First-principles data

Ag2GeS3 (Cc, #9), (001)-plane biaxial strain: -1.5% | r2SCAN | directionally averaged hole effective mass (harmonic mean): 0.452 m₀ | E_strain: 2.760 meV atom⁻¹ | average in-plane stress (σxx + σyy)/2 (tensile > 0): -1.265 GPa
Cd3PbSe2Te2 (Fmm2, #42) | HSE06 | calculated lowest direct bandgap: 2.185 eV | directionally averaged hole effective mass (harmonic mean): 0.744 m₀
SiN2 (Pa-3), +2.4% biaxial strain in the (001) plane, other dimensions held | GFN1-xTB (tight binding) | E_strain: 19.69 meV atom⁻¹ | average in-plane stress (σxx + σyy)/2 (tensile > 0): 16.05 GPa
Li2CuAsS4 (I-42m, #121) | WC | effective mass of electrons: 0.40 m₀
Ti2Co3Al (P4/mmm, #123), (001)-plane biaxial strain: -2.25% | PBEsol | lattice parameter a: 2.840 Å | c: 8.976 Å | crystal density: 6.868 g/cm3 | average nearest-neighbor distance: 2.497 Å | shortest center-to-vertex distance in the Al coordination polyhedron: 2.490 Å | largest Al–ligand distance in the first coordination shell: 2.490 Å
Ru2CuAl4 (R-3m, #166) | LDA | calculated bandgap energy: 0.00 eV
CaInF6 (Fm-3m, #225), (001)-plane biaxial strain: +1.5% | MACE-MPA-0 (machine-learned potential) | volume per atom: 22.8 Å^3/atom
FeRh4AuGa2 (P4/mmm, #123), (001)-plane biaxial strain: -1.5% | PBEsol | lattice parameter a: 3.995 Å | c: 6.890 Å | crystal density: 12.14 g/cm3 | average nearest-neighbor distance: 2.597 Å | shortest center-to-vertex distance in the Au coordination polyhedron: 2.724 Å | largest Au–ligand distance in the first coordination shell: 2.825 Å